{"compound": "2×2 adatom structure of clean Si(111)", "system": "reaction Si2H6(g) → Si2H5* + H* (dissociative adsorption; Si2H5 goes to the Si rest atom and H to the Si adatom) at an adatom and the nearest rest atom (bare Si and bare Si), 1.54 nm² cell", "method": "HSE06-D3(BJ)//r2SCAN+rVV10", "remark": "r2SCAN+rVV10 missed its lab check on barriers; a lower path may exist", "activation barrier (from the adsorbed state) [eV]": 0.64, "transition-state energy (relative to the separated reactants) [eV]": 0.07, "reverse barrier [eV]": 2.46, "overall barrier (largest rise from any state to a later one) [eV]": 0.64}
{"compound": "bare α-quartz SiO2(0001), closed by siloxane bridges", "system": "etch step (*O)4Si + HF(g) + HF(g) → (*O)3SiF + *OH + HF(g) (HF breaking the Si-O back bond, with a second HF as the proton's relay), 1.44 nm² cell", "method": "rev-vdW-DF2//r2SCAN+rVV10", "remark": "r2SCAN+rVV10 missed its lab check on barriers; a higher saddle may lie on the way; a lower path may exist", "activation barrier (from the adsorbed state) [eV]": 3.02, "transition-state energy (relative to the separated reactants) [eV]": 2.40, "reverse barrier (from the adsorbed products) [eV]": 3.09}